First-principles data

r²SCAN+rVV10 gives cubic Na(100) on cubic BaZrO₃(100) a shortest interatomic distance across the interface of 2.68 angstrom and a dipole-induced potential shift at the interface of 0.747 eV.

r²SCAN+rVV10 gives orthorhombic HfSi(210) on cubic C(100) a shortest interatomic distance across the interface of 1.96 angstrom and a dipole-induced potential shift at the interface of -1.49 eV.

r²SCAN+rVV10 gives hexagonal Nb₂GaC(0001) on hexagonal AlN(0001)A a shortest interatomic distance across the interface of 2.07 angstrom and a dipole-induced potential shift at the interface of -0.278 eV.

r²SCAN+rVV10 gives P-3m1 Co2AlSi2(11-20) on P21/m Y2S3(10-1) a shortest interatomic distance across the interface of 2.31 angstrom and a dipole-induced potential shift at the interface of 0.795 eV.